[DFT (LDA)] As2SbTe2S (No. 164): volume = 24.0 Å³ per atom
[PET-OMat-S (machine-learned potential)] ScY2Al2N5 (No. 12): volume = 12.1 Å³ per atom